Calculated properties

1. Co5Mn6Cr (Cmmm): r²SCAN formation energy -0.15 eV/atom